Calculated properties

compound & case & theory & remark & result \\
\hline
H/Si(001)-(2×1), H-covered everywhere but the reaction site & reaction AsH3(g) → AsH2* + H* (dissociative adsorption) at the two atoms of one dimer (bare Si and bare Si), 2.36 nm² surface cell & transition-state theory on HSE06-D3(BJ)//r²SCAN+rVV10 & r2SCAN+rVV10 missed its lab check on barriers & log10 of the rate of crossing the barrier in s⁻¹ (from the gas at 1 Torr, per free site, 800 °C) 4.6; log10 of the rate of crossing the barrier in s⁻¹ (from the gas at 1 Torr, per free site, 1000 °C) 4.3; log10 of the rate constant of crossing the barrier in s⁻¹ (from the adsorbed state, 400 °C) 9.2; log10 of the rate constant of crossing the barrier in s⁻¹ (from the adsorbed state, 600 °C) 10.0; log10 of the rate constant of crossing the barrier in s⁻¹ (from the adsorbed state, 800 °C) 10.5; log10 of the rate constant of crossing the barrier in s⁻¹ (from the adsorbed state, 1000 °C) 10.8 \\
a-SiO$_{2}$ with 4.1 F atoms/nm² & etch step (*O)SiF3 + COF2(g) → *OCOF + SiF4(g) (COF2 breaking the last Si-O back bond; once the site has reacted with 1 HF), Si site with initial Si-F bond lengths of 1.56, 1.57 and 1.57 Å and Si-O of 1.61 Å, cleavage of the 1.61 Å bond, 1.45 nm² surface cell & transition-state theory on RPBE//r²SCAN+rVV10 & r2SCAN+rVV10 missed its lab check on barriers; one patch of a glass that a learned potential made; one site of one small amorphous model; the surface is metastable, as it has a lower form & log10 of the rate of crossing the barrier in s⁻¹ (from the gas at 1 Torr, per free site, 25 °C) -34.8; log10 of the rate of crossing the barrier in s⁻¹ (from the gas at 1 Torr, per free site, 250 °C) -19.8; log10 of the rate of crossing the barrier in s⁻¹ (from the gas at 1 Torr, per free site, 600 °C) -11.7 \\